{"formula": "splitting of surface-bound Si2H6 into 2 surface-bound SiH3 fragments on ruthenium(10-15) with a pre-existing silicon coverage of 5.9 atoms per nm²", "case": "slab area 1.35 × 10⁻¹⁴ cm² per cell", "xc": "optB88-vdW//rev-vdW-DF2", "remark": "not checked against measurements; an adsorbate has partly split; an adsorbed state may be short-lived; it may split as it lands", "reaction energy (each species adsorbed separately) [eV]": -1.38}